Computed values

When the reaction O(surface) + 2 HF(g) → 2 F(surface) + H2O(g) on fluorinated α-Al2O3 (0001) surface, bridging F density 15.3 nm⁻², following replacement of 1.5 O nm⁻² at 2 F per O (simulation cell with a 1.37 nm² cross-section parallel to the surface) is calculated with HSE06//r2SCAN+rVV10 (remark: not checked against measurements; a rebuilt layer, which a real surface needn't reach), the mean reaction energy (from zero up to this coverage) is -0.07 eV and the mean reaction energy (from 0.7 per nm² up to this coverage) is -0.11 eV.
When the reaction HF(g) → HF(surface, split or whole) on HF/Si(100) at a coverage of 3.4 HF per nm², starting from the clean p(2×2) buckled-dimer surface (simulation cell with a 1.18 nm² cross-section parallel to the surface) is calculated with (RPA+rSE)@PBEsol//r2SCAN+rVV10 (remark: r2SCAN+rVV10 missed its lab check on metals), the mean reaction energy (from zero up to this coverage) is -3.19 eV.